Calculated properties

r²SCAN run on Mo₂VHf₂ (R3̄m, rhombohedral), uniaxially strained by +3.6% along [112̄0] finished: DOS within ~0.2 eV of E_F = 1.025 states/eV per atom, strain energy = 7.849 meV per atom, σ_uniaxial (tensile > 0) = 4.186 GPa
evGW0@PBEsol run on Bi₂HgF₈ (C2/m, monoclinic) finished: theoretical band gap E_g = 5.76 eV
r2SCAN+rVV10 run on Ti3Co4Zn (R-3m) finished: DOS within ~0.2 eV of E_F = 0.335 states/eV per atom, DOS spin polarization near E_F = 89.29 %, max. atomic spin moment m_s = 1.119 μ_B
PET-OMat-S (machine-learned potential) run on YLaCa₂ (P4mm, tetragonal) finished: formation enthalpy = 0.05 eV per atom
GGA-PBEsol run on Ir₂Nb₃V₃ (R32, rhombohedral) finished: DOS within ~0.2 eV of E_F = 0.740 states/eV per atom
DD-r2SCANH run on ZnCd₂MgS₄ (Pmm2, orthorhombic) finished: theoretical band gap E_g = 3.49 eV
GGA-PBEsol run on Cu₂MgBa (C2/m, monoclinic) finished: DOS within ~0.4 eV of E_F = 0.519 states/eV per atom
r²SCAN run on La₂SrS₂F₄ (I4/mmm, tetragonal), (001)-plane biaxial strain: +1% finished: lowest zone-centre optic mode frequency (negative when imaginary) = 71.97 cm^-1